Computed values

AlAs/Ge0.9375Si0.0625 interface on GaAs(110) by HSE06 + spin-orbit coupling (remark: this method failed a lab check: barrier for electrons) => E_c(Ge0.9375Si0.0625) - E_c(AlAs) -0.020 eV
Pd3P on a 3C-SiC(110) substrate by r2SCAN => interfacial energy per unit area (γ_int) 1.47 J/m^2
crystalline Ta3ScN4 on amorphous HfO2 with 7 O/nm² between them by r2SCAN (remark: a learned potential made the glass) => vacuum work function of the electrode cleaved from the insulator 5.245 eV
Ga(001)/BaO2(001) by r2SCAN+rVV10 => shortest interatomic distance across the interface 1.80 Å, interfacial dipole -0.21 eV
bilayer with W0.75Mo0.25Te2 on top of MoSeS by HSE06 with r2SCAN's spin-orbit shift => calculated bandgap of MoSeS 1.938 eV, calculated bandgap of W0.75Mo0.25Te2 1.223 eV
Pb(001) on a TiAl-terminated Ti3AlN(111) substrate by r2SCAN+rVV10 => interfacial cleavage energy 2.07 J/m^2, effective work of adhesion min(W_sep, 2γ_metal) 0.93 J/m^2, equilibrium contact angle 0 degrees, interfacial distance 2.37 Å
Cr on a ZnS(110) substrate by r2SCAN => interfacial energy per unit area (γ_int) 1.71 J/m^2
GaP(110) on CuGaS2(110) by r2SCAN+rVV10 (remark: this method missed its lab check) => E_c(GaP) - E_c(CuGaS2) 0.34 eV
P-4m2 InGaAs2(100) [zincblende (110)] on P-4m2 AlGaAs2(112) [zincblende (110)], fit 4 by HSE06 (remark: not checked against measurements) => E_v(InGaAs2) - E_v(AlGaAs2) 0.39 eV, E_c(InGaAs2) - E_c(AlGaAs2) -0.79 eV
fcc Co(110)/PtO2(010) stack by r2SCAN+rVV10 with HSE06 band edges (remark: this method failed a lab check: a barrier's change between two metals on one substrate) => Φ_Bn 1.02 eV, Φ_Bp 1.09 eV
HfH2(101)/ThOSe(001) stack by r2SCAN+rVV10 with HSE06 band edges (remark: this method failed a lab check: a barrier's change between two metals on one substrate) => Φ_Bn -0.35 eV, Φ_Bp 1.66 eV
LaCd(110)/InGaSb2(100) [zincblende (110)] by r2SCAN+rVV10 => shortest interatomic distance across the interface 2.89 Å, interfacial dipole -0.77 eV